DFT results

monoclinic HfO2, sulfur-barium pair (SO–BaHf) by hybrid DFT (HSE06) (remark: Ba_Hf–S_O(+4) may not be converged; the host may rearrange around Ba_Hf(+1); a lower state of Ba_Hf(+1) may be missing; S_O(+8) may not be converged) -> complex binding energy for Fermi level at the host's own trapped hole's level (positive = bound) 0.99 eV